First-principles data

Task: estimate the r²SCAN + SOC result for electrons in Ge4Se3S (Pmn21) (remark: The undoped crystal's own electrons and holes change the coefficient by 10 μV/K or more up to 10¹⁸ per cm³ at 900 K, and the second set's often at heavier doping and lower temperature too. Those values hang on the gap, and on giving electrons and holes the same relaxation time. r2SCAN usually makes a gap too narrow. HSE06 gives these bands a gap of 1.11 eV).
Answer: Seebeck coefficient (1e+18 cm⁻³ doping, 900 K) -400 uV/K, Seebeck coefficient (1e+19 cm⁻³ doping, 900 K) -504 uV/K, Seebeck coefficient (1e+20 cm⁻³ doping, 900 K) -318 uV/K and Seebeck coefficient (1e+21 cm⁻³ doping, 900 K) -150 uV/K